Computed values

- C4H5LiO2 in #15: r2SCAN+rVV10 conduction-band effective mass 6.40 mₑ
- Rb2PtSb2 in #63: r2SCAN+rVV10 conduction-band effective mass 0.33 mₑ
- Ag4IBr3 in I-42m: r2SCAN+rVV10 conduction-band effective mass 0.23 mₑ
- SrGaO(BO3) in #56: DFT-r2SCAN conduction-band effective mass 0.52 mₑ
- Na2NiV2O4F6·2H2O in #14: r2SCAN+U conduction-band effective mass 7.70 mₑ
- Cs2SrMgF6 in #123: DFT-r2SCAN conduction-band effective mass 0.46 mₑ
- cubic SrSnO3: DFT-r2SCAN conduction-band effective mass 0.23 mₑ
- C4H4BrN2NaO3 in #15: r2SCAN+rVV10 conduction-band effective mass 14.00 mₑ